First-principles data

ZnV2O4 (I41/amd), Li substituting for V, 1 in 8 by r²SCAN (remark: doubtful: the run may have ended in a false, metastable or unconverged electronic or spin state) -> substitution energy 0.28 eV
SrPdCuAsSb (Cmme, #67), Ge_{As}, 1 in 6 by GGA-PBEsol -> density of states within about 0.4 eV of the Fermi level 0.407 states/eV per atom
Co2NiCu (I-4m2, #119) by PBEsol+DMFT -> largest lasting moment of a d shell in the paramagnet 1.315 μB, largest instantaneous moment of a d shell 1.750 μB
Pb3SnSe2Te2 (Cm), (010) surface, 8.8 Å film by r²SCAN -> surface energy 0.24 J/m²
CdHg3Zn3Te7 (R3m, #160), Zn_{Hg}[0] (site 2 of 3), 42-atom cell by MS1 -> calculated gap between filled and empty levels 0.123 eV
In2Al4As3Sb3 (P1, #1), P_{As} (next to 3 Al and 1 In), 1 in 6 by r²SCAN -> lattice constant a 4.269 Å, lattice constant b 7.404 Å, lattice constant c 11.30 Å, mean distance from the doped site to its 4 nearest neighbours 2.503 Å, change in volume per atom -0.898 %
Pd8Al2Sb (100) (C2/m, #12), 6.6 Å film by r²SCAN -> density of states within about 0.2 eV of the Fermi level 0.451 states/eV per atom
Ta4V2Si5 (C2/c, #15) by r²SCAN -> lattice constant a 9.264 Å, lattice constant b 16.36 Å, lattice constant c 4.957 Å